At the DD-PBE0 on HSE06 geometries level, substitutional Y on the Ge site adjacent to a vacancy on the O sublattice (YGe–VO) in hexagonal GeO2 (charge 0, spin 1/2, about C1 symmetry, nucleus: Y with 6 O at 2.07 to 3.01 Å, part of the defect, 3.47 Å from the atom with the most spin) (remark: this charge is never the stable one) shows a net spin on the atom (in its Voronoi cell) of 0.002 electrons.